Calculated properties

1. Al3Sc (Pm-3m), free-standing 0.72 nm thick (110) film, 5 atomic layers, both faces Al-terminated, with 4.2 H atoms/nm² adsorbed in an ordered layer on the top face: PBEsol on rescaled r2SCAN geometries (remark: not checked against measurements) adsorption energy per H atom (against ½ H2, negative if bound, without zero-point energy) -0.37 eV
2. Ir (Fm3̄m, no. 225), free-standing 1.09 nm thick (110) film, 8 layers of atoms, upper face decorated with ordered hydrogen adatoms at an areal density of 9.5 nm⁻²: PBEsol on rescaled r2SCAN geometries (remark: not checked against measurements) adsorption energy per H atom (against ½ H2, negative if bound, without zero-point energy) -0.80 eV
3. AlRh (Pm3̄m, no. 221), free-standing 0.63 nm thick (110) film, 3 layers of atoms, upper face decorated with ordered hydrogen adatoms at an areal density of 8 nm⁻²: PBEsol on rescaled r2SCAN geometries (remark: not checked against measurements) adsorption energy per H atom (against ½ H2, negative if bound, without zero-point energy) -0.63 eV
4. Rh (Fm3̄m, no. 225), free-standing 1.14 nm thick (100) film, 6 layers of atoms, upper face decorated with ordered hydrogen adatoms at an areal density of 6.9 nm⁻²: RPBE on rescaled r2SCAN geometries (remark: not checked against measurements) adsorption energy per H atom (against ½ H2, negative if bound, without zero-point energy) -0.37 eV
5. Ru (P6₃/mmc, no. 194), free-standing 1.71 nm thick (0001) film, 8 layers of atoms, upper face decorated with ordered hydrogen adatoms at an areal density of 7.9 nm⁻²: DFT-r2SCAN (remark: not checked against measurements) adsorption energy per H atom (against ½ H2, negative if bound, without zero-point energy) -0.66 eV
6. NbAs (I41md), free-standing 0.59 nm thick (001) film, 4 atomic layers, unlike faces with the top one Nb-terminated, with 8.3 H atoms/nm² adsorbed in an ordered layer on the top face: RPBE on rescaled r2SCAN geometries (remark: not checked against measurements) adsorption energy per H atom (against ½ H2, negative if bound, without zero-point energy) -0.59 eV